DFT results

[r2SCAN meta-GGA] hexagonal Fe₃InSn₅ (space group P6/mmm): interband ε2 (3 eV) = 13, interband ε2 (5 eV) = 6.8
[r2SCAN meta-GGA] orthorhombic Sr₃Pt₄As₄ (space group Immm): interband ε2 (0.5 eV) = 40, interband ε2 (0.75 eV) = 28, interband ε2 (1 eV) = 21, interband ε2 (1.25 eV) = 24, interband ε2 (1.5 eV) = 21, interband ε2 (2 eV) = 12
[r2SCAN meta-GGA] MgZr3Rh2 (space group P4mm): interband ε2 (0.5 eV) = 100, interband ε2 (0.75 eV) = 63, interband ε2 (1 eV) = 40, interband ε2 (1.25 eV) = 27, interband ε2 (1.5 eV) = 26, interband ε2 (2 eV) = 21
[r2SCAN meta-GGA] Ta6Mo5Sn (space group Immm): interband ε2 (0.5 eV) = 74, interband ε2 (0.75 eV) = 62, interband ε2 (1 eV) = 39, interband ε2 (1.25 eV) = 37, interband ε2 (1.5 eV) = 37, interband ε2 (2 eV) = 28